| crystal | symmetry | system | functional | cleavage energy [J/m2] |
|---|---|---|---|---|
| 2H-SnS2 | No. 164 | 2D slab, number of layers: 1 | PBE+D3 | 0.27 |